First-principles data

Within DFT (PBEsol), hexagonal Mg₃AuGa₃Ge₂ in P6̄2m is found to have a heat of formation of -0.25 eV per atom.
Within DFT (PBEsol), spinel Ni₂GeO₄ (-1% biaxial strain in the (001) plane) is found to have a V/N of 9.8 Å3/atom.
Within DFT-LDA, cubic Al₄N₃P in P4̄3m (at 12 GPa) is found to have a calculated E_gap of 0.00 eV.
δ′-Ti2N in I41/amd (-1% biaxial strain in the (100) plane) was studied in DFT (PBEsol), where its wavenumber of the lowest-lying optical phonon at the Brillouin zone centre (negative if imaginary) equals 223.3 cm⁻¹.